Computed values

At the PET-MAD-S 1.6 (machine-learned potential) level, CdZn6Se3Te4 [R3m] shows a mean atomic volume of 27 Å³/atom.

At the DFT-r2SCAN level, O3PbRu [Pm-3m, No. 221] (at 2.5 GPa) shows a computed band-gap energy of 0.0 eV.

At the DFT-PBE level, Hf2ZrNbO8 [C222] (remark: doubtful) shows a density of states N(E) averaged over approximately EF ± 0.4 eV of 0.322 states/eV per atom.

According to SevenNet-l3i5+D3(BJ) (machine-learned potential), InGaO3 [R-3] (+2% biaxial strain in the (0001) plane, other dimensions held) has a strain-induced change in total energy of 12.44 meV/atom and an avg. in-plane stress (+ = tension) of 8.352 GPa.